Computed values

Compound & Symmetry & Functional & Result \\
\hline
monoclinic 6H-perovskite Ba3CaIr2O9 & - & r2SCAN & Ba 5p orbital occupancy per atom 5.9; Ba 5p-band center vs. EF (occupied states) -12.14 eV; Ir 5d orbital occupancy per atom 6.3; Ir 5d-band center vs. EF (occupied states) -4.74 eV; O 2p orbital occupancy per atom 5.0; O 2p-band center vs. EF (occupied states) -3.49 eV \\
Rb2ZnSnSe4 & I-42m & r²SCAN+rVV10 & mh* (ab plane) 1.0 m0; effective mass of holes in the c direction 1.2 m0 \\
Sr2NiAgAs2 & P-6m2 & r2SCAN & bare plasma frequency ωpl 3.16 eV; RMS Fermi velocity 4.05 ×10⁵ m/s; ρ·λ 25.6 ×10⁻¹⁶ Ω m²; smallest intraband plasma frequency 0.46 eV; maximum plasma frequency 3.86 eV; ρλ along the most favorable axis 17.8 ×10⁻¹⁶ Ω m² \\
K2PoTeO6 & Fm-3m & HSE06 & theoretical bandgap 2.0 eV \\
Cu5Sc5O13 & P1 & r2SCAN & bulk modulus 150 GPa \\
ZnC8O4F4·4H2O & P-1 & r²SCAN+rVV10 & formation enthalpy -1.0 eV per atom \\
CuMn3Cr8S16 & R3m & r2SCAN & elastic stiffness C11 140 GPa; elastic stiffness C12 70.4 GPa; elastic stiffness C13 65.9 GPa; elastic stiffness C33 143 GPa; elastic stiffness C44 30.9 GPa; elastic stiffness C14 -4.0 GPa \\
Ti3Rh4Au & P4/mmm & r2SCAN & interband ε2 at 3 eV 27; interband ε2 at 5 eV 9.2 \\
Ca2ZnFeO6 & R-3 & r²SCAN+U & atomic volume 11 Å³ per atom \\
K2ZnI2Br2 & Ama2 & r²SCAN+rVV10 & mean net atomic charge of K from Bader analysis 0.85 e; mean net atomic charge of Zn from Bader analysis 0.91 e; mean net atomic charge of I from Bader analysis -0.61 e; mean net atomic charge of Br from Bader analysis -0.69 e \\
SrY2S3 & Immm & r2SCAN & atomic volume 23 Å³ per atom \\
Pd3Cu12Au & P4/mmm & r2SCAN & orbital-resolved DOS at EF for Pd 4d (eV⁻¹ per Pd atom) 0.16; orbital-resolved DOS at EF for Cu 3d (eV⁻¹ per Cu atom) 0.14; orbital-resolved DOS at EF for Au 5d (eV⁻¹ per Au atom) 0.051 \\